DFT results

the reaction AlH2(EtCp)* → AlH(EtCp)* + H* on Al-terminated NiAl(100) was studied in rev-vdW-DF2 (remark: this method puts whole depositions too far uphill; an adsorbate's ring lies on the surface, and has nearly left its metal), where its reaction energy (each species adsorbed separately) equals -0.08 eV. Within HSE06 on r²SCAN geometries, an O atom (bonded to 1 In and 3 Zn; 3.71 Å from the defect) at an O vacancy holding one H (charge -1; as H on metal; the missing O was bonded to 1 In, 1 Ga and 1 Zn; nearest metals Ga at 1.8 Å, Zn at 2.5 Å, In at 2.6 Å, Zn at 3.0 Å and In at 3.5 Å) in amorphous 4:2:3 indium-gallium-zinc oxide (remark: such values missed their lab check; a learned potential made the glass; it may ionize in a larger cell; metals trap two of the electrons, and in HSE06 such forms are almost never as stable as charge +1) is found to have a quadrupole coupling C_Q of ¹⁷O of -1.83 MHz.